Calculations on neutral selenium on the tellurium site (Se_Te) (site 1 of 2) in a sheet of ordered AlTe0.5Se0.125S0.375 (32-atom cell, chemical potentials of the pure elements) with MS2 (remark: doubtful: it includes the strain energy of another functional's geometry) yield a defect formation enthalpy ΔHf of -1.0 eV.